RbKSb2S4 (C2), +0.8% biaxial strain in the (001) plane by DFT (r2SCAN) -> strain energy per atom 0.382 meV atom⁻¹, average in-plane stress (tensile positive) 0.238 GPa
LiCuInAlTe4 (I-4), +3% uniaxial strain along [110], other dimensions held by PET-MAD-S 1.6 (machine-learned potential) -> strain energy per atom 5.069 meV atom⁻¹, applied uniaxial stress (σ > 0 for tension) 1.785 GPa
1T-SnSe<sub>2</sub> (P-3m1), +1.12% shear strain between [11-20] and [0001] by rVV10 (remark: doubtful: it relaxed to a cell whose proportions differ from the given one's by over 8%) -> strain energy per atom 0.093 meV atom⁻¹, shear stress 0.100 GPa
ordered Ge<sub>0.75</sub>Si<sub>0.25</sub> (P3m1), +2% biaxial strain in the (0001) plane, other dimensions held by AM05 -> strain energy per atom 9.956 meV atom⁻¹, average in-plane stress (tensile positive) 3.401 GPa
Li<sub>2</sub>TaNbO<sub>6</sub> (Amm2), -0.5% biaxial strain in the (001) plane by AM05 -> strain energy per atom 0.363 meV atom⁻¹, average in-plane stress (tensile positive) -0.683 GPa
rock-salt CaO (Fm-3m), -1% biaxial strain in the (110) plane by PET-OMat-S+D3(BJ) (machine-learned potential) -> strain energy per atom 2.054 meV atom⁻¹, average in-plane stress (tensile positive) -2.415 GPa
SiO2 (Ibam), -1.2% biaxial strain in the (010) plane by rigid-ion Morse (force field) -> strain energy per atom 1.615 meV atom⁻¹, average in-plane stress (tensile positive) -1.812 GPa
2H-WSe2 (P63/mmc), +4.5% shear strain between [1-100] and [11-20] by r2SCAN+D3(BJ) -> strain energy per atom 10.50 meV atom⁻¹, shear stress 3.633 GPa
alpha-GeTe (R3m), +1.5% shear strain between [0001] and [1-100] by SCAN -> strain energy per atom 0.989 meV atom⁻¹, shear stress 0.737 GPa
MoSnO<sub>4</sub> (P2<sub>1</sub>3), +1.5% biaxial strain in the (001) plane by PET-OMat-S (machine-learned potential) -> strain energy per atom 0.451 meV atom⁻¹, average in-plane stress (tensile positive) 0.265 GPa
CdGeN<sub>2</sub> (I-42d), +0.8% biaxial strain in the (001) plane by PET-OMat-S (machine-learned potential) -> strain energy per atom 0.876 meV atom⁻¹, average in-plane stress (tensile positive) 1.304 GPa
ordered Ga<sub>0.25</sub>Al<sub>0.75</sub>N (P-4m2), +1% biaxial strain in the (100) plane by PET-OMat-S (machine-learned potential) -> strain energy per atom 2.888 meV atom⁻¹, average in-plane stress (tensile positive) 4.162 GPa
K<sub>2</sub>Li<sub>2</sub>SnTe<sub>4</sub> (Fmm2), +2.4% biaxial strain in the (001) plane by MACE-MPA-0+D3(BJ) (machine-learned potential) -> strain energy per atom 4.752 meV atom⁻¹, average in-plane stress (tensile positive) 0.993 GPa
ordered Ba<sub>0.75</sub>Ca<sub>0.25</sub>Se (P4/mmm), -1.5% uniaxial strain along [110] by DFT (r2SCAN) -> strain energy per atom 2.252 meV atom⁻¹, applied uniaxial stress (σ > 0 for tension) -1.439 GPa
Cd<sub>2</sub>HgZnTe<sub>4</sub> (P3m1), +2.25% shear strain between [0001] and [11-20] by DFT (r2SCAN) -> strain energy per atom 0.678 meV atom⁻¹, shear stress 0.287 GPa
ordered Sn<sub>0.5</sub>Ge<sub>2.5</sub>N<sub>4</sub> (F-43m), -1.6% biaxial strain in the (001) plane by DFT (r2SCAN) -> strain energy per atom 6.136 meV atom⁻¹, average in-plane stress (tensile positive) -5.998 GPa